DFT results

LAK run on TiCoPtAl (Pmmm) finished: electronic DOS in a window of about ±0.2 eV centered on the Fermi energy = 0.415 states/eV per atom, mean Fermi velocity ⟨vF⟩ = 4.325 10⁵ m/s, spin polarization around the Fermi energy = 62.35 %, max. atomic spin moment ms = 1.670 μB